When Pb2STe (R3m) (-1% biaxial strain in the (0001) plane) is calculated with r2SCAN, the electron effective mass is 0.16 m_e. We ran rev-vdW-DF2 on Ga4Se3S (P63mc) and found that its electron effective mass is 0.13 m_e. When SiO2 (P212121) (+2% biaxial strain in the (010) plane, other dimensions held) is calculated with r2SCAN, the electron effective mass is 0.55 m_e. In experiments on SiO2 (amorphous), the electron mass is 0.5 m_e (film, tunnelling effective mass, thermally grown thin oxide, Fowler-Nordheim tunnelling). We ran PBEsol on monoclinic Ga₂AlP₃ (#8) (P = 4 GPa) (remark: doubtful) and found that its electron effective mass is 0.28 m_e. When trigonal Mg₂SiO₄ (#164) (-2.4% equibiaxial strain in (0001), other strain components zero) is calculated with PBEsol+D3(BJ), the electron effective mass is 0.41 m_e. When 1T-PtS₂ (+1% (101̄0) biaxial strain) is calculated with rVV10 (remark: doubtful), the electron effective mass is 0.27 m_e. We ran WC on Pb4Te2SSe (Cm) and found that its electron effective mass is 0.39 m_e. When orthorhombic Li₃PSe₄ (#31) (-0.8% (010) biaxial strain) is calculated with r2SCAN (remark: doubtful), the electron effective mass is 0.69 m_e. When rhombohedral HfSeH₂ (#160) is calculated with vdW-DF2 (remark: doubtful), the electron effective mass is 0.39 m_e. When C4H8N2O2Se (P-1) is calculated with HSE06+D3 (remark: doubtful), the electron effective mass is 3.19 m_e. When tetragonal ordered In₀.₂Sc₀.₈N (#87) (+1.5% (001) biaxial strain) is calculated with optB88-vdW (remark: doubtful), the electron effective mass is 0.58 m_e. We ran rSCAN on post-aragonite CaCO₃ (#59) (P = 6 GPa) (remark: doubtful) and found that its electron effective mass is 1.77 m_e. When YOBr (R-3m) (on the lattice of YOCl) is calculated with r2SCAN+rVV10, the electron effective mass is 1.22 m_e. When tetragonal Sr₂SiO₄ (#139) is calculated with r2SCAN, the electron effective mass is 0.54 m_e. When C2As2F12N2Te4 (P21/c) is calculated with r2SCAN+D3(BJ) (remark: doubtful), the electron effective mass is 2.73 m_e. When monoclinic ZnN₆ (#5) (P = 6 GPa) is calculated with r2SCAN, the electron effective mass is 0.90 m_e.